Computed values

DFT-r2SCAN gives orthorhombic KEr$_2$CuSe$_4$ (Cmcm) a density of 6.25 g/cm³ and an energy above competing phases of -10 meV/atom. DFT-r2SCAN predicts that BaTe$_3$ (P-42$_1$m, #113) has a density of 5.96 g/cm³, an energy above competing phases of 6 meV/atom and a cohesive energy of 3.28 eV/atom. DFT-r2SCAN predicts that CuFe$_4$Ti$_5$ (P4/mmm, #123) has a density of 6.56 g/cm³, an energy above competing phases of 24 meV/atom, a cohesive energy of 4.78 eV/atom and a states at Fermi level of 0.58 per eV per atom. r2SCAN+rVV10 gives Hg7Cd24GaSe32 (P-43m) a density of 6.10 g/cm³, an energy above competing phases of 20 meV/atom, a cohesive energy of 2.57 eV/atom and a states at Fermi level of 0.04 per eV per atom. DFT-r2SCAN gives 211 MAX phase AlZr$_2$C a density of 5.29 g/cm³, an energy above competing phases of 47 meV/atom, a cohesive energy of 6.39 eV/atom and a states at Fermi level of 0.29 per eV per atom. As measured, AlZr2C (P63/mmc) has a density of 5.3 g/cm³ (theoretical density from lattice parameters). DFT-r2SCAN predicts that stannite-type HgCu$_2$SiTe$_4$ has a density of 6.42 g/cm³, an energy above competing phases of 0 meV/atom and a cohesive energy of 2.90 eV/atom. Experimentally, it has a density of 6.5416 g/cm³ (tetragonal, calculated from X-ray cell). DFT-r2SCAN predicts that HgDy$_4$ (R-3m, #166) has a density of 9.87 g/cm³ and a states at Fermi level of 1.58 per eV per atom. DFT-r2SCAN predicts that Cu3Ir4O12 (Im-3) has a density of 9.55 g/cm³, an energy above competing phases of 72 meV/atom, a cohesive energy of 4.70 eV/atom and a states at Fermi level of 0.69 per eV per atom. DFT-r2SCAN gives Ti3InO (Pm-3m) a density of 6.15 g/cm³, an energy above competing phases of 52 meV/atom, a cohesive energy of 5.09 eV/atom and a states at Fermi level of 0.63 per eV per atom. DFT-r2SCAN gives B2 NiAl (Pm-3m) a density of 6.06 g/cm³, an energy above competing phases of -57 meV/atom, a cohesive energy of 4.80 eV/atom and a states at Fermi level of 0.39 per eV per atom. As measured, it has a density of 5.86 g/cm³. DFT-r2SCAN predicts that breithauptite (NiSb) (P63/mmc) has a density of 8.75 g/cm³, an energy above competing phases of -76 meV/atom, a cohesive energy of 3.85 eV/atom and a states at Fermi level of 0.43 per eV per atom. As measured, it has a density of 8.23 g/cm³ (hexagonal). r2SCAN+rVV10 predicts that AgSb$_2$F$_{12}$ (P-1, #2) has a density of 4.69 g/cm³, an energy above competing phases of -17 meV/atom and a cohesive energy of 3.56 eV/atom. r2SCAN+rVV10 gives CrBa$_{15}$P$_{48}$ (P1, #1) a density of 3.78 g/cm³, an energy above competing phases of 52 meV/atom and a cohesive energy of 4.01 eV/atom. r2SCAN+rVV10 predicts that KSrBi2 (P4/mmm) has a density of 6.08 g/cm³, an energy above competing phases of 28 meV/atom, a cohesive energy of 2.70 eV/atom and a states at Fermi level of 0.29 per eV per atom. DFT-r2SCAN gives Zr$_2$HfO (Pnna, #52) a density of 8.79 g/cm³, an energy above competing phases of 21 meV/atom, a cohesive energy of 6.63 eV/atom and a states at Fermi level of 0.42 per eV per atom. DFT-r2SCAN gives Ag$_{17}$Pt$_9$Si (R3m, #160) a density of 13.57 g/cm³, an energy above competing phases of 67 meV/atom, a cohesive energy of 3.94 eV/atom and a states at Fermi level of 0.32 per eV per atom. DFT-r2SCAN gives GaMg$_4$Li$_3$ (R-3m, #166) a density of 2.05 g/cm³, an energy above competing phases of 28 meV/atom and a states at Fermi level of 0.27 per eV per atom. DFT-r2SCAN gives Sc6Hf30N24H (P1) (no spin) a density of 11.91 g/cm³, a cohesive energy of 7.02 eV/atom and a states at Fermi level of 0.345 per eV per atom. r2SCAN+U predicts that Li3Ni4SbO8 (C2/m) has a density of 5.60 g/cm³ and an energy above competing phases of 38 meV/atom. r2SCAN+rVV10 gives jadeite (NaAlSi2O6) (C2/c) a density of 3.37 g/cm³, an energy above competing phases of -31 meV/atom and a cohesive energy of 6.20 eV/atom. In experiments on it, the density is 3.341 g/cm³ (jadeite (clinopyroxene), X-ray density). DFT-r2SCAN predicts that Rh2Pt3 (I4/mmm) has a density of 17.84 g/cm³, an energy above competing phases of 4 meV/atom, a cohesive energy of 5.61 eV/atom and a states at Fermi level of 1.28 per eV per atom. DFT-r2SCAN predicts that CuPdCa (Imma, #74) has a density of 6.58 g/cm³, an energy above competing phases of -3 meV/atom, a cohesive energy of 3.85 eV/atom and a states at Fermi level of 0.29 per eV per atom. DFT-r2SCAN gives monoclinic AgO a density of 7.60 g/cm³, an energy above competing phases of -38 meV/atom and a cohesive energy of 3.00 eV/atom. As measured, it has a density of 7.44 g/cm³ (293 K). DFT-r2SCAN predicts that Ti$_{16}$Ge$_4$BN$_7$ (Pm, #6) (non-spin-polarized) has a density of 5.53 g/cm³, a cohesive energy of 5.96 eV/atom and a states at Fermi level of 0.438 per eV per atom. DFT-HSE06 gives ordered Rb$_{0.75}$K$_{0.25}$NbP$_2$O$_8$ (P-1, #2) a density of 3.04 g/cm³ and an energy above competing phases of 0 meV/atom. DFT-r2SCAN predicts that delta-AuSn (P63/mmc) has a density of 11.39 g/cm³, an energy above competing phases of -33 meV/atom, a cohesive energy of 3.47 eV/atom and a states at Fermi level of 0.32 per eV per atom. Experiment gives it a density of 11700 kg/m³ (δ). DFT-r2SCAN gives Re$_2$TaTi (Fm-3m, #225) a density of 16.00 g/cm³, an energy above competing phases of -8 meV/atom, a cohesive energy of 7.44 eV/atom and a states at Fermi level of 0.49 per eV per atom. DFT-r2SCAN predicts that InNi$_4$Sc (F-43m, #216) has a density of 8.18 g/cm³, an energy above competing phases of -55 meV/atom and a states at Fermi level of 0.74 per eV per atom. r2SCAN+rVV10 gives BiSb$_3$S$_6$ (P2$_1$/m, #11) a density of 5.10 g/cm³, an energy above competing phases of 22 meV/atom and a cohesive energy of 3.27 eV/atom. DFT-HSE06 gives Rh$_7$CrMn$_6$La$_2$O$_{24}$ (R-3, #148) a density of 7.01 g/cm³ and an energy above competing phases of -1 meV/atom. DFT-r2SCAN gives YLuO$_3$ (P3m1, #156) a density of 7.90 g/cm³, an energy above competing phases of 70 meV/atom and a cohesive energy of 7.19 eV/atom. DFT-r2SCAN gives MgO (Fm-3m) a density of 3.58 g/cm³ and an energy above competing phases of -1559 meV/atom. In experiments on it, the density is 3.6 g/cm³ (periclase, specific gravity).